Relaxed structures from a DFT study of Sr(C5Me5)2 adsorbed on α-cristobalite SiO2(101) with 4.9 single silanols per nm²

They can include metastable forms and reference structures, such as a clean host or a free molecule. Learned potentials proposed many of the starting structures, and made any amorphous part.

A slab (C20H46O64Si32Sr), relaxed in r2SCAN+rVV10 with the first 40 atoms held:
163
Lattice="12.8567 0 0 -2.0524 12.6918 0 0 0 32" pbc="T T F"
H 7.08 2.814 5
H 3.353 5.987 5
H -0.375 9.16 5
H 8.755 12.333 5
H 1.73 0.184 5.474
H 10.859 3.357 5.474
H 7.132 6.53 5.474
H 3.405 9.703 5.474
O 5.86 1.102 6.332
O 2.133 4.275 6.332
O 11.262 7.448 6.332
O 7.535 10.621 6.332
Si 6.589 2.542 6.355
Si 2.862 5.715 6.355
Si -0.866 8.888 6.355
Si 8.264 12.061 6.355
Si 2.254 0.294 6.843
O 9.267 0.518 6.773
Si 11.383 3.467 6.843
O 5.539 3.691 6.773
Si 7.656 6.64 6.843
O 1.812 6.864 6.773
Si 3.929 9.813 6.843
O 10.941 10.037 6.773
O 0 2.816 6.898
O 9.129 5.989 6.898
O 5.402 9.162 6.898
O 1.675 12.335 6.898
Si 5.232 0.017 7.345
O 2.383 1.84 7.29
Si 1.505 3.19 7.345
O 11.512 5.013 7.29
Si 10.634 6.363 7.345
O 7.785 8.186 7.29
Si 6.907 9.536 7.345
O 4.058 11.358 7.29
O 7.806 2.577 7.414
O 4.078 5.75 7.414
O 0.351 8.923 7.414
O 9.48 12.096 7.414
Si 9.104 1.722 7.838
O 10.411 2.671 7.866
Si 5.38 4.893 7.851
O 6.681 5.849 7.864
Si 1.647 8.066 7.852
O 2.955 9.014 7.866
Si 10.775 11.236 7.853
O -0.774 12.187 7.866
O 1.567 3.804 8.835
O 10.648 7.016 8.824
O 6.948 10.18 8.823
O 5.27 0.598 8.857
O 8.868 1.142 9.321
O 5.218 4.305 9.348
O 1.41 7.5 9.345
O 10.534 10.672 9.349
O 0.239 2.036 10.242
O 9.332 5.225 10.194
O 5.578 8.433 10.198
Si 4.668 0.298 10.325
Si 0.966 3.483 10.293
Si 10.049 6.673 10.279
Si 6.318 9.867 10.27
O 1.821 11.581 10.299
O 3.639 1.488 10.703
O -0.106 4.631 10.66
O 8.973 7.79 10.733
O 5.269 11.025 10.661
Si 9.444 1.292 10.818
O 10.921 0.649 10.898
Si 5.739 4.496 10.87
O 3.447 7.021 10.938
Si 1.956 7.629 10.863
Si 11.079 10.776 10.869
O -0.301 10.147 10.955
O 7.221 3.897 11.084
Si 12.435 1.027 11.318
O 9.587 2.833 11.278
Si 8.774 4.226 11.349
O 5.81 6.048 11.292
Si 4.965 7.429 11.314
O 2.14 3.512 11.405
O 11.243 6.687 11.367
O 2.04 9.159 11.368
O 7.502 9.889 11.373
Si 1.208 10.542 11.39
O -1.673 12.316 11.369
O 5.827 0.284 11.457
O 8.43 0.503 11.791
Si 3.468 2.667 11.793
O 4.732 3.671 11.826
Si -0.32 5.801 11.759
O 0.97 6.768 11.818
Si 8.775 8.992 11.797
O 10.086 9.935 11.834
Si 5.131 12.162 11.801
O 12.542 1.829 12.737
O 5.119 8.186 12.735
O 8.994 4.935 12.8
O 1.3 11.15 12.886
H 8.229 11.704 12.953
H 1.173 12.092 13.04
H 9.902 4.923 13.137
O 3.305 1.922 13.229
O -0.682 5.115 13.193
H -0.344 4.221 13.322
H 3.956 5.568 13.341
O 8.406 8.399 13.28
O 5.098 11.429 13.255
H 8.588 7.461 13.412
H 12.27 1.337 13.518
H 4.761 7.699 13.566
H 2.591 6.637 13.669
H 10.42 0.55 13.758
H 6.452 5.486 13.855
C 8.557 12.17 13.886
H 3.433 2.436 14.028
H 5.534 11.909 13.99
H 9.637 12.002 13.954
C 3.397 6.07 14.135
H 8.318 1.164 14.29
H 2.914 5.279 14.727
H 2.124 8.773 14.78
C 6.382 5.422 14.944
Sr 6.125 9.402 14.933
H 10.099 10.049 14.898
C 4.267 6.923 15.018
C 7.874 11.684 15.121
H 5.982 4.424 15.171
C 8.064 0.832 15.299
H 7.402 5.445 15.335
H 6.971 0.797 15.366
C 5.536 6.509 15.526
C 6.673 12.22 15.674
C 2.38 8.511 15.81
C 3.743 7.902 15.916
C 9.683 9.985 15.905
H 8.381 1.631 15.981
C 8.386 10.726 16.025
H 9.583 8.918 16.134
H 1.6 7.825 16.165
H 2.294 9.421 16.407
H 10.435 10.377 16.599
C 5.776 7.201 16.727
C 6.468 11.597 16.938
C 4.657 8.06 16.976
H 7.906 7.215 17.21
C 7.532 10.694 17.162
H 4.45 12.11 17.544
C 6.936 6.939 17.64
H 7.001 5.877 17.893
C 5.469 12.079 17.941
H 3.814 9.733 18.05
C 4.379 8.819 18.234
H 7.758 0.408 18.265
H 8.497 9.168 18.349
C 7.929 10.091 18.472
H 6.836 7.489 18.574
H 5.292 9.103 18.755
H 5.453 11.455 18.834
H 3.786 8.214 18.93
H 8.575 10.785 19.024
H 7.081 9.873 19.121
